Simulation summary

Task: estimate the r2SCAN result for the Pd<sub>Mo</sub> defect (site 1 of 2) in delta3-MoN (substitution level 1/16).
Answer: electronic DOS in a window of about ±0.4 eV centered on the Fermi energy 0.379 states/eV per atom